DFT results

An O atom (bonded to 2 In and 1 Ga; 4.00 Å from the defect) at an O vacancy (charge 0; the missing O was bonded to 1 In and 2 Ga; nearest metals Ga at 1.5 Å, In at 1.9 Å, Ga at 2.7 Å, Zn at 3.2 Å and Zn at 3.3 Å) in amorphous InGaZnO4 of low density (4.75 g/cm³) was studied in DFT (r2SCAN) (remark: not checked against measurements; a learned potential made the glass; with the core hole its sign may differ), where its O 1s BE shift (initial state only) vs. mean O BE of the defect-free film equals -0.28 eV and its ΔE<sub>B</sub>(O 1s, initial state) with respect to the same site in the defect-free cell equals -0.03 eV.